Simulation summary

Nb at the Σ5 (001) twist grain boundary in fcc Rh, solute at the Rh site with the most free volume, 1 atom per 0.72 nm²; r²SCAN (remark: this method missed its lab check); segregation energy from a substitutional site in bulk Rh (negative if bound): -0.01 eV